Computed values

* amorphous Al16.1Si13.4Hf8.8O47.4N14.2: r2SCAN meta-GGA (remark: a learned potential made the glass) static dielectric constant 9.51
* Si0.71Ca0.29O1.286N0.282 glass: r2SCAN meta-GGA (remark: a learned potential made the glass) static dielectric constant 7.29
* Ba0.36Zr0.33Hf0.31O0.998N0.428 glass: r2SCAN meta-GGA (remark: a learned potential made the glass) static dielectric constant 18.4
* amorphous In30Zn28Al22Mg20 oxide: r2SCAN meta-GGA (remark: a learned potential made the glass) static dielectric constant 12.4
* amorphous Sb49Se51: r2SCAN meta-GGA (remark: a learned potential made the glass) static dielectric constant 28.4
* Ge30Sb21Se26S23 glass: r2SCAN meta-GGA (remark: a learned potential made the glass) static dielectric constant 18.5
* 48Ta2O5·14.6Al2O3·29.3ZrO2·8.1BaO glass: r2SCAN meta-GGA (remark: a learned potential made the glass) static dielectric constant 17.5
* Si54C5N41 glass (at.%, 2.751 g/cc): r2SCAN meta-GGA (remark: a learned potential made the glass) static dielectric constant 10.7
* amorphous Si91Ca9 oxide: r2SCAN meta-GGA (remark: a learned potential made the glass) static dielectric constant 4.71
* (Ta2O5)0.667(SiO2)0.333 glass: r2SCAN meta-GGA (remark: a learned potential made the glass) static dielectric constant 15.8
* Ge22Te31Se47 glass: r2SCAN meta-GGA (remark: a learned potential made the glass) static dielectric constant 17.1
* 57.8SiO2·10.8B2O3·21.7ZnO·9.6K2O glass: r2SCAN meta-GGA (remark: a learned potential made the glass) static dielectric constant 5.80
* (SiO2)0.821(ZrO2)0.126(Al2O3)0.053 glass: r2SCAN meta-GGA (remark: a learned potential made the glass) static dielectric constant 4.93
* amorphous La88Si12 oxynitride with 22% N: r2SCAN meta-GGA (remark: a learned potential made the glass) static dielectric constant 26.6
* 72.6ZrO2·20.4La2O3·7Al2O3 glass: r2SCAN meta-GGA (remark: a learned potential made the glass) static dielectric constant 25.3
* 62.1SiO2·22.1Al2O3·15.9P2O5 glass: r2SCAN meta-GGA (remark: a learned potential made the glass) static dielectric constant 4.50